crystal  space group  system  functional  remark  surface energy [J/m2]
(110)-oriented monoclinic Ti₃GaC surface  C2/m  8.9 Å film  HSE06  doubtful: it includes the strain energy of another functional's geometry  2.59
(100)-oriented triclinic NbO₂ surface  P1̄  8.3 Å film  MACE-MPA-0 (machine-learned potential)  -  0.69
(110)-oriented tetragonal ordered Mg₀.₅Zn₀.₅La surface  P4/mmm  10.7 Å film  HSE06  doubtful: it includes the strain energy of another functional's geometry  0.83
VMo2  C2/m  (001) surface, 4.4 Å film  r2SCAN  -  3.00